Simulation summary

Formula & Symmetry & System & Functional & Result & experiment \\
\hline
La2MnO4 & Fmmm, no. 69 & - & SOGGA & density of states within about 0.4 eV of the Fermi level 0.333 states/eV per atom; spin polarisation near the Fermi level -35.21 %; largest spin moment on one atom 3.678 μB & - \\
Hf3Ti3CoSeS & P-6, no. 174 & (0001) in-plane biaxial strain of +1.6%, no out-of-plane cell relaxation & HSE06 & density of states within about 0.2 eV of the Fermi level 0.406 states/eV per atom; energy relative to the unstrained cell 8.395 meV/atom; mean in-plane stress, positive in tension 5.007 GPa & - \\
Co2PtPdSi2 & P-4m2, no. 115 & - & PET-OMat-S (machine-learned potential) & formation energy -0.47 eV/atom & - \\
K2O & P4_2/mnm, no. 136 & - & MACE-MPA-0 (machine-learned potential) & formation energy -1.09 eV/atom & K2O (Fm-3m): formation enthalpy -361.5 kJ/mol (298 K) \\